Simulation summary

Crystal & Case & Method & Angle between two H–Al bonds at the central hydrogen atom [degrees] \\
\hline
α-alumina & point defect H$_{\mathrm{i}}$, charge -1, S6 symmetry, atom: the defect's H, with 2 Al as neighbours & r2SCAN meta-GGA & 180 \\